First-principles data

Calculations on a surface As atom (bonded to H and 3 Ga; 0.4 Å below the adsorbate-free surface's top heavy atom) beside the adsorbed product of the step MeOH → OMe* + H* (MeOH dissociates at a bond to H) on pristine GaAs (110) facet (coverage 0.74 per nm²) with r2SCAN ΔSCF on r2SCAN+rVV10 geometries (remark: its lab check passed, but had no case like this; the product may have lower forms) yield a core-level As 3d5/2 binding-energy shift (relative to the substrate's own line) of 0.65 eV, an initial-state part of the As 3d5/2 shift (relative to the substrate's own line) of 0.25 eV and a final-state (screening) part of the As 3d5/2 shift (relative to the substrate's own line) of 0.40 eV.